DFT-LDA predicts that monoclinic ordered ZnGa$_{0.5}$Al$_{0.5}$ (space group C2/m, No. 12) has a V/N of 15 Å^3/atom.

HSE06+D3(BJ) gives Sn3SeS5 (space group P3m1) a V/N of 22 Å^3/atom.